Simulation summary

Ga4NP3 (P-4m2) by GFN1-xTB (tight binding) -> lowest optical phonon frequency at Γ (imaginary shown as negative) 77.05 cm-1
strontium subnitride (#166), +2.4% uniaxial deformation along [0001], cell otherwise fixed by WC -> lowest optical phonon frequency at Γ (imaginary shown as negative) 106.0 cm-1
Li₂AgSb (#63), (001) biaxial strain, ε = +1.6% by PET-MAD-S 1.6 (machine-learned potential) -> lowest optical phonon frequency at Γ (imaginary shown as negative) 41.26 cm-1
molybdenum(IV) sulfide, two-dimensional structure, at the lattice parameters of MoSe₂ by PET-OMat-S (machine-learned potential) -> lowest optical phonon frequency at Γ (imaginary shown as negative) 261.5 cm-1